Calculated properties

Crystal, Space group, Case, Theory, Remark, Result
Mg3Sn5O8, "P4mm, tetragonal", "Ga_Sn center (site 1 of 4), on 1 of 10 sublattice sites", r2SCAN+rVV10, -, M_tot per cell 1 Bohr magnetons; highest spin moment of any atom 0.122 Bohr magnetons
Ba2LaTaO6, "R-3, rhombohedral", "Pd_Ta center, on 1 of 4 sublattice sites", MGGAC, -, M_tot per cell 1.001 Bohr magnetons; highest spin moment of any atom 0.314 Bohr magnetons
Ga4P2AsSb, Pm, "neutral Ga-on-As antisite, 32-atom cell", DFT (LDA), doubtful, M_tot per cell 0.006 Bohr magnetons
Mg6ZrS8, "I4/mmm, tetragonal", "Sb_S center (6-fold site), on 1 of 16 sublattice sites", mBJ, doubtful, M_tot per cell 0.333 Bohr magnetons; highest spin moment of any atom 0.102 Bohr magnetons
SrCuSeF, "P4/nmm, tetragonal", "Na_Sr center, x_Na = 25%", DFT-PBEsol, doubtful, M_tot per cell 0.252 Bohr magnetons; highest spin moment of any atom 0.032 Bohr magnetons
stannite Cu2HgSnSe4, I-42m, "Ru substituting for Sn, 1 in 5", DFT-r2SCAN, -, M_tot per cell 0.000 Bohr magnetons; highest spin moment of any atom 0.000 Bohr magnetons
LiCu3MnSe4, P-43m, "neutral Mn-on-Li antisite, 36-atom cell", DFT-HSE06, -, M_tot per cell 18 Bohr magnetons; highest spin moment of any atom 4.357 Bohr magnetons
RbScIn2Cl6, "R3, rhombohedral", "Pt_In center (site 2 of 2), on 1 of 6 sublattice sites", DFT-r2SCAN, -, M_tot per cell 1 Bohr magnetons; highest spin moment of any atom 0.622 Bohr magnetons
ZrO2, Pca21, "Sb substituting for Zr, 1 in 16", DFT-PBEsol, -, M_tot per cell 1 Bohr magnetons; highest spin moment of any atom 0.184 Bohr magnetons
Mo3VSeTe7, "P3m1, trigonal", "Sb_Te center (site 6 of 7), on 1 of 21 sublattice sites", rVV10, "doubtful: the moment doesn't fit the electron count, so bands are partly filled on this k-mesh", M_tot per cell 2.91 Bohr magnetons; highest spin moment of any atom 0.950 Bohr magnetons
TlGeVCl6, "P312, trigonal", "Cd_Tl center, x_Cd = 16.7%", DFT (LDA), -, M_tot per cell 13 Bohr magnetons; highest spin moment of any atom 2.287 Bohr magnetons
La2SnO5, "Pbam, orthorhombic", "P_O center (next to 4 La), on 1 of 20 sublattice sites", SOGGA, -, M_tot per cell 0.999 Bohr magnetons; highest spin moment of any atom 0.286 Bohr magnetons